Zn2Ni2O5 (Cmm2) was studied in r²SCAN+U (remark: the magnetic order is undecided), where its net spin moment equals 0.18 μB/atom. Within r2SCAN, GdFe3B2 (P6/mmm) is found to have a site magnetic moment (max.) of 7.31 Bohr magnetons, a magnetization of 0.35 T, a magnitude of the spin polarisation of the Fermi-level density of states of 55 % and an energy of the lowest non-ferromagnetic order relative to the ferromagnetic state of -104 meV per magnetic atom. Within r²SCAN+rVV10, Si2Sb2Te (P3m1) is found to have a formation energy from the elements of 0.20 eV per atom. Zn3O2Te (Cc) was studied in r²SCAN+rVV10, where its formation energy from the elements equals -1.08 eV per atom. Within r2SCAN, CsK2LiGe4 (Pnma) is found to have a net spin moment of 0.00 μB/atom. V3W2B4C3 (P-6m2) was studied in r2SCAN, where its shear modulus μ equals 233 GPa and its Young's modulus (Y) equals 567 GPa. Within PBEsol, TaCr2AlC2 (P63/mmc) is found to have a ρ_calc of 8.33 g/cc, a formation energy with respect to competing phases of 54 meV per atom and a DOS at EF of 0.52 per eV per atom. Ba2Sc2Te5 (Immm) was studied in r2SCAN, where its ρ_calc equals 5.46 g/cc, its formation energy with respect to competing phases equals 36 meV per atom and its atomization energy per atom equals 4.33 eV per atom. Within r²SCAN+U, Ca3Co2O5 (Pmn21) is found to have a ρ_calc of 4.05 g/cc and a formation energy with respect to competing phases of 23 meV per atom. LiFeAlH6 (P312) was studied in r2SCAN, where its volume equals 8.5 Å³/atom. TlFeTe2 (Fdd2) was studied in r²SCAN+rVV10, where its volume equals 30.8 Å³/atom. Ru2P2Se (P63/mmc) was studied in r²SCAN+rVV10, where its formation energy from the elements equals -0.40 eV per atom.